{"compound": "Cu2ZnGeS2Se2", "space_group": "Fmm2", "system": "neutral S vacancy, 32-atom cell, from the pure elements", "method": "SevenNet-l3i5 (machine-learned potential)", "formation energy E_f [eV]": 1.96}